First-principles data

Formula & Case & Functional & Remark & Result \\
\hline
bare Cu(111) & bis(cyclopentadienyl)ruthenium adsorbed on a full inhibitor layer of aniline (bound by aniline → C6H6N* + ½ H2; 5.4 per nm²), 1.48 nm² cell, gas at 10 Pa & transition-state theory on optB88-vdW//r²SCAN+rVV10 & not checked against measurements; with estimated vibrations & log10 of the equilibrium fractional coverage by the intact molecule at 250 °C, ignoring reactions -7.7 \\
substitutional Cl on the O site in amorphous In-Zn-O (In:Zn = 1:5) & O site originally coordinated by four Zn atoms at 1.94, 1.94, 2.03 and 2.14 Å & DD-PBE0 & a learned potential made the glass; not checked against measurements; one site in one model; includes a lasting rearrangement of the glass & (+/−) defect level below the bottom of the conduction band -0.96 eV \\